formula & space group & method & formation energy [eV/atom] \\
\hline
Sr$_{3}$ZnAl$_{4}$ & Pmmn & r²SCAN & -0.28 \\
SrMg$_{5}$Sn$_{3}$ & Cmcm & r²SCAN & -0.34 \\
KNaBi$_{2}$Cl$_{8}$ & P2/m & r2SCAN+rVV10 & -1.53 \\
C$_{9}$H$_{12}$BIO$_{5}$ & P$\bar{1}$ & r2SCAN+rVV10 & -0.43 \\
Mg4MnNb3N8 & R-3m & r²SCAN & -1.12 \\
thortveitite-type copper diarsenate & - & r²SCAN & -1.05 \\
C17H9F4N & P-1 & r2SCAN+rVV10 & -0.24 \\
Mg$_{6}$PdSn & P4/mmm & r²SCAN & -0.23 \\